According to DFT (r2SCAN), cubic RhSi (rhodium monosilicide) (space group No. 198) (B20 structure, in shear on (001) along [010], other stresses relaxed) has a normal strain εn across the shear plane at γ = 1.4% of 0.0 %, a normal strain εn across the shear plane at γ = 3.5% of 0.1 %, a normal strain εn across the shear plane at γ = 7% of 0.5 %, a normal strain εn across the shear plane at γ = 10.5% of 1.1 %, a normal strain εn across the shear plane at γ = 12.2% of 1.5 % and a normal strain εn across the shear plane at γ = 14% of 2.0 %.